DFT results

At the DFT-r2SCAN level, tetragonal AlP (space group P42/mnm, no. 136) (-1.5% uniaxial strain parallel to [001]) shows a cell parameter a of 6.666 Å, a cell length c of 3.835 Å, a mass density of 2.259 g/cm^3, an average nearest-neighbor distance of 2.341 Å, a smallest first-neighbour distance of phosphorus of 2.341 Å and a maximum first-shell P–neighbour separation r_max of 2.385 Å. Experiment gives unstrained AlP (sphalerite, F-43m) a density of 2.36 g/cm³ (X-ray density). According to DFT-r2SCAN, trigonal W2Mo4C5Si (space group P3m1, no. 156) has a cell parameter a of 2.929 Å, a cell length c of 17.87 Å, a mass density of 10.50 g/cm^3 and an average nearest-neighbor distance of 2.221 Å. According to DFT-PBEsol, 4H-ZnS ((0001) in-plane biaxial strain of +3.6%) has a cell parameter a of 3.923 Å, a cell length c of 12.13 Å, a mass density of 4.004 g/cm^3, an average nearest-neighbor distance of 2.332 Å, a smallest first-neighbour distance of sulfur of 2.330 Å and a maximum first-shell S–neighbour separation r_max of 2.372 Å. In the lab, unstrained ZnS (4H, P63mc) shows a = 3.82, c = 12.48 Å. In the lab, unstrained ZnS (phase not stated) shows a density of 4.08 g/cm³ (CVD material). According to DFT-r2SCAN, tetragonal Al8NP7 (space group P-4m2, no. 115) (at 1.5 gigapascals) has a cell parameter a of 7.511 Å, a cell length c of 5.268 Å, a mass density of 2.496 g/cm^3, an average nearest-neighbor distance of 2.215 Å, a smallest first-neighbour distance of aluminum of 1.979 Å and a maximum first-shell Al–neighbour separation r_max of 2.370 Å.